Simulation summary

RPBE+D4 run on migration of Al atoms through the bulk copper lattice (remark: the same calculation in r2SCAN missed its lab check) finished: migration energy of the Al–vacancy pair on Cu sites = 0.78 eV
r2SCAN run on molybdenum monocarbide (P6̄m2, #187), iron diffusing by the vacancy mechanism, on Mo's site, paired with a vacancy of Mo (remark: not checked against measurements; activation energies built on it missed their lab check) finished: E_m in the (001) plane = 2.73 eV, upper bound on the 3D migration barrier = 3.26 eV, maximum saddle-point energy of the dopant-moving jumps, with the lowest dopant–vacancy pair as zero = 1.84 eV
LDA run on Sr+Zr co-substituted GaN in the zinc blende structure (cation site fractions: Sr 4.17%, Zr 4.17%), stress-free, one quasi-random Ga44Sr2Zr2N48 cell (remark: not checked against measurements) finished: energy referenced to the wurtzite polymorph = 33.7 meV per formula unit
r2SCAN+rVV10 with HSE06 band edges run on wurtzite cadmium sulfide, manganese in an interstitial position (Mnᵢ) (remark: a lower state may be missing; less sure for a partly filled d or f shell) finished: double donor level (2+/1+) above E_v = 1.96 eV, double donor level (2+/1+) below E_c = 0.26 eV
PBEsol on HSE06 geometries run on monoclinic hafnium oxide, lutetium–aluminum defect pair (Lu_Hf–Al_Hf), charge -1, spin 1/2, about C1 symmetry, nucleus: Hf with 7 O at 2.03 to 2.28 Å, 3.72 Å from the atom with the most spin (remark: this charge is never the stable one; the isotropic part lacks core polarization) finished: isotropic hyperfine coupling constant of ¹⁷⁷Hf = -5.00 MHz, dipolar ¹⁷⁷Hf hyperfine coupling constant T (A∥ = a_iso + 2T) = 1.09 MHz
optB86b-vdW on r2SCAN geometries run on rhenium (P6₃/mmc, #194), magnesium diffusing by the vacancy mechanism, on Re's site, paired with a vacancy of Re (remark: not checked against measurements) finished: E_m in the (001) plane = 1.70 eV, upper bound on the 3D migration barrier = 1.85 eV, maximum saddle-point energy of the dopant-moving jumps, with the lowest dopant–vacancy pair as zero = 0.80 eV, vacancy–solute binding energy, positive for attraction = 0.23 eV
HSE06-D3(BJ)//r2SCAN+rVV10 run on Si(110), with one H on each top Si atom, etch step (*Si)(*SiH)2Si• + SF4(g) → (*Si)(*SiH)2SiF + SF3(g) (the dangling bond taking F from SF4), 1.25 nm² cell (remark: this method missed its lab check on barriers; semilocal DFT tends to lower or remove radicals' barriers) finished: ΔE‡ relative to the adsorbed reactants = 0.48 eV, saddle-point energy relative to the separated-reactant asymptote = 0.16 eV, maximum energy increase from any state to any later state along the reaction path, counting desorption = 0.48 eV
r2SCAN+rVV10 on rescaled rev-vdW-DF2 geometries run on inward migration of hydrogen at the aluminum-terminated θ-CuAl₂(001) surface, 1.4 H atoms/nm², from its most stable site up to 2.15 Å deep to that 2.15 to 5 Å deep (remark: not checked against measurements) finished: E_a (overall, without ZPE) = 0.31 eV
r2SCAN run on wurtzite zinc oxide, sodium–aluminum defect pair (Na_Zn–Al_Zn), charge 0, C1 symmetry, local vibrational mode: the 4th highest of 7, mostly of atoms other than the defect's Al (remark: its lab check passed, but had no case like this) finished: harm. freq. = 662 cm-1
HSE06 (partly with r2SCAN force constants) + T-matrix and Boltzmann transport run on wurtzite beryllium oxide, substitutional phosphorus on the beryllium site (P_Be), charge +1, no free-carrier scattering, averaged over directions (remark: the same calculation in r2SCAN missed its lab check on dopants that give free carriers; the defect's scattering is probably a little low; from a small supercell, whose images affect the defect strongly) finished: concentration of defects at which the phonon thermal conductivity at room temperature falls by 10% = 3.8e+18 cm^-3, concentration of defects at which the phonon thermal conductivity at room temperature falls by 50% = 4.2e+19 cm^-3
rev-vdW-DF2 run on reaction Ir(MeCp)(cod)* → Ir(MeCp)* + cod* on Ir(111) precovered with 5.6 CO per nm², 1.61 nm² cell, cod: 1,5-cyclooctadiene (remark: a lower path, on which other bonds change too, may exist; DFT didn't follow the whole path) finished: iridium-carbon distance in the activated complex (bond being broken) = 2.10 Å, abs(ν_imag) at the TS, rigid slab = 122 cm-1, net Bader charge of the adsorbate at the transition state = 0.52 e, zero-point energy correction to the forward activation energy = -0.17 eV
harmonic transition-state theory on rev-vdW-DF2 run on dissociation of adsorbed CH₂CH₂I into adsorbed CH₂CHI and H on Pt(111) (remark: this method missed its lab check on barriers) finished: log10 of the rate constant of the forward reaction in s⁻¹ at 200 °C = 4.0, log10 of the rate constant of the forward reaction in s⁻¹ at 300 °C = 5.5, log10 of the rate constant of the forward reaction in s⁻¹ at 400 °C = 6.6, 300 °C reverse rate constant per site at unit coverages, log10(k/s⁻¹) = 2.4
DD-PBE0 on HSE06 geometries run on 2H-aluminum nitride, titanium–oxygen defect pair (Ti_Al–O_N), charge -1, spin 3/2, about C1 symmetry, nucleus: Ti with 3 N at 2.06 to 2.21 Å and 1 O at 2.16 Å, part of the defect and with the most spin (remark: transition-metal guests' couplings missed their lab check; the orbital term is left out, and may be large) finished: dipolar hyperfine constant T for ⁴⁷Ti (A∥ = a_iso + 2T) = -2.05 MHz
r2SCAN molecular dynamics run on W(100) without adsorbates, one impact of a neutral 25 eV He atom, incident along the normal, on a line that passes 1.86 Å from W at the top and 1.91 Å from W at the top, slab at 0 K, depths below the host's highest atom, negative above it (remark: one trajectory, not a mean) finished: ΔE_pot(t = 276.2 fs) = 14.70 eV
DD-PBE0 on HSE06 geometries run on α-alumina, magnesium–carbon defect pair (Mg_Al–C_Al), charge +1, spin 1/2, about C1 symmetry, nucleus: Mg with 6 O at 1.94 to 2.27 Å, part of the defect, 1.96 Å from the atom with the most spin (remark: the isotropic part lacks core polarization) finished: A_iso(²⁵Mg) = 2.89 MHz, axial component b of the ²⁵Mg hyperfine tensor (A_∥ = A_iso + 2b) = -0.33 MHz
r2SCAN ΔSCF on r2SCAN+rVV10 geometries run on clean Ge(100)-p(2×2) with buckled dimers, C atom (in CH3; bonded to 3 H, and to Ge of the surface) of reacted Pt(MeCp)Me3 (split into C8H13Pt (on Ge) and CH3 (on Ge)), coverage 0.78 per nm² (remark: not checked against measurements; other products may be lower) finished: core-level C 1s binding-energy shift (relative to C bonded to 3 H and Pt in gaseous Pt(MeCp)Me3) = -0.86 eV, initial-state part of the C 1s shift (relative to C bonded to 3 H and Pt in gaseous Pt(MeCp)Me3) = 0.70 eV, final-state (screening) part of the C 1s shift (relative to C bonded to 3 H and Pt in gaseous Pt(MeCp)Me3) = -1.56 eV
rev-vdW-DF2//r2SCAN+rVV10 run on clean (0001)-oriented surface of La₂O₃ in the hexagonal phase, etch step (*Br)3(*O)2(*OH)2La → the surface without it + LaBr3(g) (LaBr3 leaving; once the site has reacted with 3 HBr), 1.20 nm² cell (remark: not checked against measurements; other bonds change too) finished: reaction energy to the separated products = 4.39 eV
ωB97M-V/SMD//B3LYP-D4 run on first intermediate in the aqueous cleavage of the Hf-N bond of HfF3-NHHf(OH)3 (a cluster model of the oxidised surface of a nitride of Hf) by HF2⁻, 3 further explicit waters, etchant at 1 mol/L, a path on which the metal first binds the new group; at this point: with the bond whole and a new group other than water on the metal finished: Hf–N(leaving group) Wiberg bond index = 0.41, charge of the central Hf in Knizia's intrinsic atomic orbital scheme = 1.83 e, IAO charge on the leaving N = -0.98 e, Wiberg bond order (WBO) of the new hafnium–oxygen bond = 0.61
r2SCAN molecular dynamics run on β-Si₃N₄ (101̄0), starting from the bare surface, with 3 O in place of 2 N at 6.0 per nm², recoil ejection of SiO from the surface, kick along the outward normal to the group SiO as a whole with ligands that it shared with its neighbours, which has 3 Si-O and 1 O-Si bonds to the surface and whose Si lies 2.42 Å below the highest atom, 1.32 nm² cell at 0 K, one trajectory after a recoil of 29.02 eV finished: ΔE_pot(t = 47.76 fs) = 17.90 eV, ΔE_pot(t = 63.71 fs) = 21.67 eV, ΔE_pot(t = 87.63 fs) = 23.08 eV, ΔE_pot(t = 124.79 fs) = 22.12 eV
rev-vdW-DF2 run on Ni(tmeda)Cl2 adsorbed on Ni/Si-terminated NiSi(111) precovered with 2.6 N(CH3)2 per nm², 1.54 nm² cell, tmeda: tetramethylethylenediamine (remark: an adsorbed state may be short-lived) finished: q_ads (Bader) = -0.06 e, adsorption-induced work function change = -0.63 eV, wavenumber of the stiffest harmonic adsorbate mode = 3074 cm-1
PBEsol on r2SCAN geometries run on In_i in amorphous Y₂O₃, Fermi level at mid-gap (remark: not checked against measurements; a learned potential made the glass) finished: most stable charge state = 1 e
r2SCAN+rVV10 run on hydroxylated (010) face of beta-Ga₂O₃ bearing 5.8 terminal and 5.8 bridging OH groups per square nanometer, surface O atom (bonded to 2 Ga, and to Zn of the adsorbate; 2.0 Å below the adsorbate-free surface's top heavy atom) beside the adsorbed product of the step O-ZnEt* + H2O → O-Zn(OH)* + C2H6 (earlier: ZnEt2 binds at O-H and loses Et as C2H6), coverage 0.73 per nm² (remark: the product may have lower forms) finished: min. O-Ga bond distance = 1.78 Å, max. O-Ga bond distance = 1.87 Å, O–Zn bond length to the adsorbate = 1.89 Å
HSE06 run on interstitial C near the interface of nitrided SiO2 on 4H-SiC(11-20), 0.9 Å into the 4H-SiC from interface 2, bonded to 1 O at charge +2, bonded to 1 N + 3 Si at charge -2 (remark: one site in one model; this method missed its lab check) finished: E_t − E_v (+1/0), 4H-SiC = 1.02 eV, +1/0 charge-transition level with respect to the 4H-SiC CBM, positive below it = 2.12 eV, E_t − E_v (+1/0), a-SiO₂ = 3.61 eV, thermodynamic transition level (+1/0), energy below the conduction band minimum of amorphous SiO₂ = 3.86 eV, E_t − E_v (0/-1), 4H-SiC = 2.84 eV, 0/-1 charge-transition level with respect to the 4H-SiC CBM, positive below it = 0.30 eV
rev-vdW-DF2 run on pristine (110) surface of rutile SnO₂, ordered monolayer of the sulfonic acid C10H5F17O3S (R-SO3H → RSO3* + H*, R = 1H,1H,2H,2H-perfluorodecyl, H* on a surface anion), 1.86 molecules per nm², 2 per cell (remark: this kind of calculation missed its lab check; sensitive to the slab's thickness; such changes were mostly too negative) finished: work function shift relative to the uncoated surface, from the vacuum potential step in the absence of band bending = -0.76 eV
HSE06 run on cubic indium oxide, substitutional nitrogen on the oxygen site (N_O), charge +2, spin 1/2, about C1 symmetry, nucleus: In with 5 O at 2.09 to 2.21 Å and 1 N at 2.32 Å, 2.32 Å from the atom with the most spin finished: ¹¹⁵In nuclear quadrupole coupling constant = 266 MHz, asymmetry of the EFG tensor = 0.31, site spin magnetisation (Voronoi-cell integration) = 0.010 electrons, N_s↑ − N_s↓ in the atom's PAW sphere = -0.009 electrons, p-projected spin magnetization within the atom's PAW sphere = -0.006 electrons, d-orbital spin population in the atom's PAW sphere = 0.016 electrons
binary-encounter-Bethe (BEB) theory on G0W0 levels//ωB97X-D3(BJ) run on gaseous SiHBr2, name: dibromosilyl radical (remark: not checked against measurements) finished: total ionisation cross section σ_ion for 10 eV electrons = 0.134 Å², total ionisation cross section σ_ion for 12 eV electrons = 0.688 Å², total ionisation cross section σ_ion for 15 eV electrons = 2.76 Å², total ionisation cross section σ_ion for 20 eV electrons = 5.99 Å², total ionisation cross section σ_ion for 30 eV electrons = 9.84 Å², total ionisation cross section σ_ion for 50 eV electrons = 12.2 Å²
rev-vdW-DF2 run on the reaction SiF2N(CH3)2* → SiFN(CH3)2* + F* on Si-terminated ZrSi2(021) (axes c < a < b) finished: silicon-fluorine distance in the activated complex (bond being broken) = 2.48 Å, abs(ν_imag) at the TS, rigid slab = 146 cm-1, net Bader charge of the adsorbate at the transition state = -0.76 e, zero-point energy correction to the forward activation energy = -0.04 eV
PBE0-D3(BJ)/SMD//B3LYP-D4 with no outer waters run on aqueous speciation reaction [As(C₂H₄NO₂)(OH)₂] + C₂H₅NO₂ = [As(C₂H₄NO₂)₂(OH)] + H₂O, ligand, in any protonation state: glycinate (remark: not checked against measurements, and ωB97M-V/SMD's mean absolute error on binding constants is 9.3 log units) finished: logarithmic equilibrium constant log K at 25 °C = -3.1
LC-ωPBE-D3(BJ)/SMD//B3LYP-D4 run on aqueous oxidation of the Si-H bond of Si-H on the dimer of a nine-atom cage cut from Si(100) and capped with H (a cluster model of silicon) by H2SO5, 3 further explicit waters, etchant at 1 mol/L, its parts already together, one-step oxidation (remark: this method missed its lab check; the change with temperature is unreliable; B3LYP-D4 and ωB97M-V disagree, so the saddle may be misplaced) finished: base-10 logarithm of the per-bond Eyring rate in s⁻¹ at 80 °C and a pre-associated etchant concentration of 1 mol L⁻¹ = -11.0, base-10 logarithm of the per-bond Eyring rate in s⁻¹ at 130 °C and a pre-associated etchant concentration of 1 mol L⁻¹ = -9.1
ωB97X-D3(BJ) run on transition structure for Ru(OH)F₅ formation by gas-phase addition of HF to RuOF₄, singlet path (remark: spin-contaminated) finished: imaginary-mode wavenumber (magnitude) = 1211 cm-1, Hirshfeld group charge Q of the atoms originating from the first reactant = 0.04 e, magnitude of the summed atomic spin populations of the first reactant = 0.02
PBEsol on HSE06 geometries run on monoclinic zirconia, vacancy–gallium defect pair (V_O–Ga_Zr), charge +2, spin 1/2, on the O site with 3 Zr at a mean 2.09 Å, about C1 symmetry, nucleus: Zr with 7 O at 2.04 to 2.30 Å, 4.47 Å from the atom with the most spin finished: quadrupole interaction constant eQV_zz/h for zirconium-91 = -24.8 MHz, site spin magnetisation (Voronoi-cell integration) = 0.001 electrons
binary-encounter-Bethe (BEB) theory on G0W0 levels//ωB97X-D3(BJ) run on gaseous HfF4(NH3), name: amminetetrafluorohafnium (remark: not checked against measurements) finished: peak electron-impact TICS = 11.4 Å², energy of the electron-impact ionisation cross-section maximum = 106 eV